DFT results

formula	case	functional	remark	result
amorphous SiO2 with 4.1 OH per nm²	band of the O-H stretch of weakly hydrogen-bonded OH bonded to Si (3 modes per cell) at the reacting site after the step O-H* + HfCl4 → O-HfCl3* + HCl, 1.5 nm² cell	r2SCAN+rVV10	one small patch, and a learned potential made the glass; the product may have lower forms	mean length of the stretching bonds 0.965 Å; Cartesian force constant between the bond's two atoms (along the bond) 47.9 eV/Å²; hydrogen-bond length from H to Cl or O 2.43 Å
clean Si(111)-2×2 with adatoms	band of the Si-B stretch of BH2 bonded to Si (mixed with the motion of the slab's own bonds; one mode per cell) at the reacting site after the step BH3(g) → BH2* + H* (at an adatom and the nearest rest atom (bare Si and bare Si)), 1.5 nm² cell	r2SCAN+rVV10	the product may have lower forms	mean length of the stretching bonds 1.977 Å; Cartesian force constant between the bond's two atoms (along the bond) 12.0 eV/Å²